According to PET-OMAD-S (machine-learned potential), LaZnPO (P4/nmm) has a cell volume per atom of 17.5 Å³ per atom.

According to HSE06, a (010)-oriented surface of O6SbScSr2 (P2_1/c) (5.7 Å thick film) has a theoretical Eg^dir of 4.098 eV.

At the MS-B86bl level, Ag substituting for Pd (11-fold site) in hexagonal Pd2Ge (P-62m) (16.7% Ag) shows a DOS within ~0.4 eV of EF of 0.198 states/eV per atom.

At the r²SCAN level, AlCr3FeMgO8 (R3m) (remark: not the ground state; doubtful: the run may have ended in a false, metastable or unconverged electronic or spin state) shows a DOS within ~0.4 eV of EF of 0.196 states/eV per atom, a spin polarization ratio near the Fermi energy of -99.98 % and a largest atomic spin magnetic moment of 3.436 Bohr magnetons.

At the PBEsol level, a (100)-oriented film of yttrium telluride (YTe2) (approx. thickness 11 Å, S instead of the outermost Te) (remark: doubtful) shows a DOS within ~0.2 eV of EF of 0.334 states/eV per atom.

At the HSE06 level, the Ti-Mo compound TiMo3 (Fm-3m) (remark: doubtful: it includes the strain energy of another functional's geometry) shows an enthalpy of formation of -0.07 eV atom⁻¹.

According to PET-OMat-S (machine-learned potential), the Hf-Ti-Mn-Rh compound HfTiMnRh (P4mm) (remark: without LO-TO splitting) has a highest phonon wavenumber at q = 0 (without LO–TO splitting) of 305 cm-1.

At the DD-RSH-CAM level, a Sn(Bi) center (14-fold site) in Bi4F2OSr8 (I4/mmm) (1/8 substitution) (remark: doubtful: a missing or small moment may come from starting with too little spin, or none) shows a theoretical maximum bandgap in the neighbourhood of the Fermi energy of 0.909 eV, a total magnetic moment per cell of 0.000 Bohr magnetons and a largest atomic spin magnetic moment of 0.000 Bohr magnetons.

At the BEEF-vdW level, a neutral V(Ge) center (site 1 of 6) in CGe6Si (P1) (32-atom supercell) shows a DOS within ~0.4 eV of EF of 0.211 states/eV per atom.

According to OFR2, the Ti-Ni compound Ti2Ni (Cmcm) has a theoretical energy band gap of 0.00 eV.

According to BEEF-vdW, a (101)-oriented surface of Ti-Mo-Ga compound Ti2MoGa2 (P4/mbm) (12.1 Å thick film) has a work function φ of 4.13 eV.

At the PBEsol level, a neutral H(i) center in AsBa2GeN (P2_1/m) (pure-element reservoirs, 40-atom supercell) shows a formation enthalpy of 0.02 eV.

At the r²SCAN level, a Rh(Nb) center in niobium monoxide (Pm-3m) (with 16.7% rhodium) shows a DOS within ~0.4 eV of EF of 0.328 states/eV per atom.

According to WC, the (100) surface of Ag7In3 (C2/m) (7.3 Å film) has a work function φ of 4.15 eV.

At the SOGGA level, a Rb(Ba) center in Ba-Sr-Pt-Ga compound BaSrPt2Ga2 (P-3m1) (1/4 substitution) shows a DOS within ~0.4 eV of EF of 0.594 states/eV per atom.

According to WC, the Zn-Al compound Zn3Al5 (R-3m) has a DOS within ~0.4 eV of EF of 0.361 states/eV per atom.

According to HSE06+D3(BJ), a Te(Cu) center in orthorhombic copper germanate (1/8 substitution) (remark: not the ground state; doubtful: it includes the strain energy of another functional's geometry) has a substitution energy of 2.89 eV.

At the AM05 level, Ta6FeGa2 (P-62m) shows a theoretical energy band gap of 0.00 eV.

At the r²SCAN+SOC level, a Bi(Pb) center (site 1 of 6) in Pb6SSe3Te2 (Pmm2) (1/24 substitution) (remark: doubtful: it includes the strain energy of another functional's geometry) shows a substitution energy of 0.52 eV.

According to MACE-MPA-0 (machine-learned potential), the Mo-Ag compound Mo5Ag (P2/m) has a lowest ω_opt(Γ) (< 0 if imaginary) of 68.94 cm-1.

At the PET-OMat-S+D3(BJ) (machine-learned potential) level, a Ba(K) center in potassium strontium cadmium oxide (K2SrCd2O4) (C2/m) (1/6 substitution) shows a substitution energy of -1.84 eV.

At the HSE06 level, Ga substituting for Si (site 2 of 3) in Sn3Si5Ge8 (I-4) (1 in 10) shows a theoretical maximum bandgap in the neighbourhood of the Fermi energy of 0.707 eV and a theoretical energy gap between occupied and unoccupied states of 0.000 eV.

At the r²SCAN level, the Rh-Pt-Zn compound RhPt2Zn (I4/mmm) shows a magnetization M of 0.30 μB per atom.

At the LDA level, the Ti-Ru-Co-Al compound TiRuCoAl (F-43m) (remark: doubtful: it includes the strain energy of another functional's geometry) shows an enthalpy of formation of -0.75 eV atom⁻¹.

According to PBEsol, a Rh(Ru) center in magnesium ruthenium hydride (Mg2RuH4) (Cmcm) (1/8 substitution) has a substitution energy of 0.22 eV.

According to HSE06, a (11-20)-oriented surface of As3GaIn3P (P3m1) (10.5 Å thick film) has a mean NN distance of 2.525 Å, a slab thickness between the outermost nuclei of 9.080 Å and a closest atom–atom distance of 2.411 Å.

According to r²SCAN+D3(BJ), Zr3SSe5 (Cm) has a cell volume per atom of 25.1 Å³ per atom.

According to PET-OMat-S (machine-learned potential), the (100) surface of Cu8Al3 (C2/m) (8.0 Å film) has a surface energy of 1.68 J/m^2.

At the r²SCAN+SOC level, a (100)-oriented surface of Sr-Sc-Pt-Zn compound SrScPt2Zn (I-4m2) (6.3 Å thick film) shows a DOS within ~0.2 eV of EF of 0.454 states/eV per atom.

According to r²SCAN, the (100) surface of Ag2CuIn4 (C2/m) (11.9 Å film) has a theoretical energy band gap of 0.00 eV.

At the r²SCAN+SOC level, the (100) surface of Sc3AsTe (P21/m) (6.4 Å film) shows a DOS within ~0.2 eV of EF of 1.074 states/eV per atom.

According to r²SCAN, a neutral V(Se) center (site 2 of 2) in Pt2S2Se4Ti (P-3m1) (pure-element reservoirs, 36-atom supercell) (remark: doubtful: it includes the strain energy of another functional's geometry) has a formation enthalpy of 1.74 eV.